| crystal | symmetry | method | remark | bulk modulus K [GPa] |
|---|---|---|---|---|
| Ge3 Hf3 Si5 W1 | P2 | PET-OMAD-S (machine-learned potential) | - | 145 |
| Fe1 Mn2 Ni3 | Pmmm | MEAM (force field) | doubtful: it relaxed to a cell whose proportions differ from the given one's by over 8% | 168 |
| Al4 As4 In3 P3 | R3m | PET-OMAD-S+D3(BJ) (machine-learned potential) | - | 71 |
| C2 Si1 Ti1 | P3m1 | SevenNet-l3i5 (machine-learned potential) | - | 169 |